Simulation summary

LaSeF (P6_3/mmc), (11-20)-oriented surface, slab thickness = 4.2 Å | DFT (LDA) | electron affinity 4.46 eV
CuAlSSe (Cc), (010)-oriented surface, slab thickness = 15.3 Å | MS2 | electron affinity 3.53 eV